First-principles data

rSCAN gives rhombohedral CuBiSeTe (R$\bar{3}$m, #166) a hole effective mass (harmonic mean over directions) of 0.378 m0.